Computed values

At the transition-state theory on rev-vdW-DF2//r²SCAN+rVV10 (no better than guessing on published processes) level, the initial uptake of MoCl5 after the inhibitor butylphosphonic acid (100 Pa; a layer with a one-molecule gap in each cell wherever it stays) on native copper oxide, modeled as Cu2O(100) with 5.6 bridging OH groups per nm², versus amorphous SiO2 with 4.1 OH groups per nm² (under 10 Pa of precursor) (remark: this method missed its lab check on sticking probabilities; first steps on ideal surfaces, not a film's selectivity; one patch of a glass that a learned potential made; the slab has a lower form; this approach missed its lab check on selectivity; uptake on oxidised Cu is rough) shows a log10 of the uptake rate on oxidised Cu over that on SiO2 (250 °C) of -10.9, a log10 of the uptake rate on oxidised Cu over that on SiO2 (400 °C) of -8.4 and a log10 of the uptake rate on oxidised Cu over that on SiO2 (550 °C) of -6.9.